DFT results

ThBe2 (space group P6/mmm) was studied in r2SCAN, where its net magnetic moment μ equals 0.00 Bohr magnetons per atom.
Within r2SCAN, Ta2Au (space group Cmme) is found to have a net magnetic moment μ of 0.00 Bohr magnetons per atom.
Cs3BiTe4 (space group P1) was studied in r2SCAN+rVV10, where its net magnetic moment μ equals 0.00 Bohr magnetons per atom.
Within r2SCAN, double perovskite Ba2ScTaO6 (space group Fm-3m) is found to have a net magnetic moment μ of 0.00 Bohr magnetons per atom.